Calculated properties

distorted cubic TaN(100) without adsorbates, surface Ta atom (bonded to 5 N, and to N of the adsorbate; level with the adsorbate-free surface's top heavy atom) beside adsorbed atomic N, areal coverage of 0.65 per square nanometer by RPBE ΔSCF on r2SCAN+rVV10 geometries (remark: its lab check passed, but had no case like this; the thin slab distorts; the surface is metastable, as it has a lower form; the slab is probably too thin, so it may be 0.4 eV off; a bond of the surface opens) → Ta 4f7/2 chemical shift referenced to the substrate's own Ta 4f7/2 line -1.02 eV